r2SCAN gives an In atom (with a share of the trapped electrons; neighbours O at 2.15, 2.21, 2.30 and 2.33 Å; nearest metal Zn at 2.58 Å; 1.74 Å from the defect) at an O vacancy (charge 0; the missing O was bonded to 2 In and 2 Zn; nearest metals In at 1.7 Å, Zn at 1.8 Å, In at 2.4 Å, Ga at 3.0 Å and Zn at 3.5 Å) in non-crystalline InGaZnO4 (remark: such values missed their lab check, which had only other elements; a learned potential made the glass; includes a lasting rearrangement of the glass) a QCC C_Q for In-115 of 189 MHz and an EFG tensor asymmetry of 0.61.